With r2SCAN, we obtain for a Mg_In-N_P pair in zinc-blende InP [F-43m] (defect charge of -1) a Bader charge of In (mean over 3 atoms 2.8 Å from the defect's centre) of 0.96 e, a Bader charge of P (mean over 3 atoms 3.2 Å from the defect's centre) of -1.02 e, a Bader charge of P (mean over 6 atoms 4.2 Å from the defect's centre) of -0.84 e, a Bader charge of In (mean over 5 atoms 4.4 Å from the defect's centre) of 0.81 e and a Bader charge of P (mean over 2 atoms 5.0 Å from the defect's centre) of -0.83 e.